We ran RPBE on the (11-1) surface of AlIr2La2 (C2/c) and found that its RPBE adsorption energy of N is -0.83 eV.